* Sn(SCN)F (Pnma), (001) surface, ending in S over SnC: r2SCAN+rVV10 theoretical E$_g$(surface) 2.96 eV
* Zn$_2$MoO$_4$(TeO$_3$) (P2$_1$), (101)-oriented surface, outermost layer Zn, subsurface O: r2SCAN theoretical E$_g$(surface) 3.66 eV
* BaNi2(AsO4)2 (R-3), (01-15) surface, ending in O over O: r2SCAN+U theoretical E$_g$(surface) 2.81 eV
* InO (I4/mmm), (101) surface, ending in O over In: r2SCAN theoretical E$_g$(surface) 1.07 eV
* AgZnPS$_4$ (100) (Pna2$_1$), outermost layer 2 S, subsurface Zn: r2SCAN theoretical E$_g$(surface) 2.64 eV
* FeAl$_2$ (111) (Fddd), outermost layer Al, subsurface Al and Fe: r2SCAN theoretical E$_g$(surface) 0.00 eV
* Ba$_5$Sb$_3$F (112) (I4/mcm), outermost layer a half-occupied layer of Ba$_2$F$_2$, subsurface Ba: r2SCAN+rVV10 theoretical E$_g$(surface) 0.88 eV
* ilmenite-type TiSnO3 (R-3), (0001) surface, ending in Sn over 3 O: r2SCAN+rVV10 theoretical E$_g$(surface) 1.23 eV
* ordered GaSb$_{0.5}$P$_{0.5}$ (001) (I$\bar{4}$2d), outermost layer a half-occupied layer of Ga, subsurface SbP: r2SCAN theoretical E$_g$(surface) 0.79 eV
* Sr3Ga2P4 (C2/c), (110) surface, ending in Sr over P: r2SCAN theoretical E$_g$(surface) 1.43 eV
* trigonal caesium bismuth bromide (0001), outermost layer CsBr$_3$, subsurface Bi: r2SCAN+rVV10 theoretical E$_g$(surface) 2.76 eV
* Na2O2 (P-62m), (10-11) surface, ending in half a plane of Na over Na and O: r2SCAN theoretical E$_g$(surface) 0.93 eV
* Sr$_3$Fe$_2$O$_5$ (101) (Immm), outermost layer a half-occupied layer of O, subsurface FeO, O and Sr: r2SCAN+U theoretical E$_g$(surface) 1.08 eV
* cubic K2SnBr6 (Fm-3m), (110) surface, ending in half a plane of Br over K2SnBr2: r2SCAN+rVV10 theoretical E$_g$(surface) 1.49 eV
* Zn3Sb4O6F6 (I-43m), (100) surface, ending in half a plane of O2F2 over 2 Sb: r2SCAN theoretical E$_g$(surface) 3.32 eV
* GeV$_4$S$_8$ (210) (F$\bar{4}$3m), outermost layer S (out of VS), subsurface S (out of 3 S), V, 2 S (out of 3 S), V (out of VS) and Ge: r2SCAN theoretical E$_g$(surface) 0.14 eV
* Sr$_3$GaRhO$_6$ (11$\bar{2}$0) (R$\bar{3}$c), outermost layer 2 Sr, subsurface 2 O: r2SCAN theoretical E$_g$(surface) 1.69 eV
* Bi2PdO4 (P4/ncc), (001) surface, ending in PdO4 over 4 Bi: r2SCAN theoretical E$_g$(surface) 0.26 eV
* BaNi(SO$_4$)$_2$ (100) (C2/m), outermost layer O, subsurface O and S: r2SCAN+U theoretical E$_g$(surface) 3.54 eV
* MgGa$_4$O$_7$ (31$\bar{1}$) (C2/c), outermost layer 2 O, subsurface Ga$_2$O: r2SCAN theoretical E$_g$(surface) 2.83 eV
* La$_3$InTe$_6$ (110) (Cmc2$_1$), outermost layer Te, subsurface La, Te, Te, La, Te, In and LaTe: r2SCAN+rVV10 theoretical E$_g$(surface) 0.74 eV
* C$_8$H$_8$DyNO$_9$ (101) (P$\bar{1}$), outermost layer O, subsurface O and H: r2SCAN+rVV10 (remark: 4f levels left out) theoretical E$_g$(surface) 0.00 eV
* double perovskite Sr$_2$CaWO$_6$ (10$\bar{1}$) (P2$_1$/c), outermost layer O, subsurface O and O: r2SCAN theoretical E$_g$(surface) 2.47 eV
* wurtzite MgTe (P63mc), (11-20) surface, ending in MgTe over MgTe: r2SCAN+rVV10 theoretical E$_g$(surface) 3.16 eV
* LiPrO$_2$ (102) (P2$_1$/c), outermost layer PrO, subsurface O: r2SCAN (remark: 4f levels left out) theoretical E$_g$(surface) 3.67 eV
* Tl$_2$AlF$_5$ (110) (Cmcm), outermost layer a half-occupied layer of Tl, subsurface 2 F: r2SCAN theoretical E$_g$(surface) 4.25 eV
* AgIn$_5$Te$_8$ (001) (P$\bar{4}$2m), outermost layer a half-occupied layer of Ag, subsurface 2 Te: r2SCAN+rVV10 theoretical E$_g$(surface) 0.63 eV
* Ag$_2$RhF$_5$ (001) (Cmcm), outermost layer AgF$_2$, subsurface RhF: r2SCAN theoretical E$_g$(surface) 0.86 eV
* SnGeS$_3$ (110) (P2$_1$/c), outermost layer Sn, subsurface S: r2SCAN+rVV10 theoretical E$_g$(surface) 1.64 eV
* Y$_4$Hf$_3$O$_{12}$ (01$\bar{1}$) (P$\bar{1}$), outermost layer O, subsurface O, O, O and O: r2SCAN theoretical E$_g$(surface) 4.26 eV
* SbS$_2$ (31$\bar{2}$) (C2/m), outermost layer S, subsurface S, S and SbS: r2SCAN+rVV10 theoretical E$_g$(surface) 1.30 eV
* Sr$_3$MnSi$_2$O$_8$ (0001) (P$\bar{3}$m1), outermost layer O, subsurface a half-occupied layer of Sr and Si: r2SCAN+U theoretical E$_g$(surface) 2.86 eV